{"compound": "vanadium dichloride (VCl2)", "space_group": "#12", "system": "shear strain of +4.5% between the [010] and [001] directions", "method": "HISS", "calculated band gap [eV]": 5.4}
{"compound": "Ca6Se4S", "space_group": "#5", "method": "SCAN0", "remark": "doubtful: it includes the strain energy of another functional's geometry", "energy of mixing from Ca6S5 and Ca6Se5 in the C2/m structure [meV/atom]": 4.724}
{"compound": "TaTiW", "space_group": "#74", "method": "PBEsol", "density of states within about 0.2 eV of the Fermi level [states/eV per atom]": 0.968, "shear modulus (Hill average) [GPa]": 66.77, "Young's modulus (Hill average) [GPa]": 181.2, "Drude plasma energy (mean over directions) [eV]": 3.782, "resistivity times mean free path, ρλ (mean over directions) [10⁻¹⁶ Ω m²]": 10.60, "Poisson's ratio (Hill average)": 0.357}
{"compound": "LaIrSi3", "space_group": "#107", "method": "OFR2", "formation energy [eV per atom]": -0.9}
{"compound": "NiCu2Sn4", "space_group": "#12", "method": "r²SCAN", "formation energy [eV per atom]": 0.0}
{"compound": "LaEuPo2", "space_group": "P4/mmm", "system": "+0.75% shear strain between [001] and [100]", "method": "PBEsol", "calculated band gap [eV]": 0.0}
{"compound": "CdSnZn2Te4", "space_group": "I-4", "system": "-0.75% uniaxial strain along [001]", "method": "PET-OMat-S (machine-learned potential)", "volume [Å³ per atom]": 35}
{"compound": "Ti2Rh2CoNi3", "space_group": "Fmmm", "method": "r²SCAN", "mean distance from Ni to its 12 nearest neighbours [Å]": 2.599}